Calculated properties

InGaZnO4 in the amorphous phase, O atom (of a hydroxyl; neighbours Zn at 2.05 Å (which has 4 O), Zn at 2.09 Å (5 O), In at 2.28 Å (6 O); H at 0.971 Å; 0.97 Å from the defect) at interstitial H (charge +1; as a hydroxyl; nearest metals Zn at 2.3 Å, Zn at 2.3 Å, Zn at 2.5 Å, In at 2.6 Å and Ga at 2.9 Å), 1 eV line broadening, absolute energy scale set by the measured peak of ZnO by r2SCAN with a full core hole (remark: such values missed their lab check; a learned potential made the glass) -> oxygen K-edge XAS onset (0.25 Mb cross-section threshold) 533.69 eV, center of mass of the O K-edge XAS spectrum between 528 and 548 eV 539.08 eV, oxygen K-edge absorption peak energy (1st of 2 peaks) 536.1 eV, energy of the 2nd of 2 maxima in the oxygen K-edge X-ray absorption spectrum 543.6 eV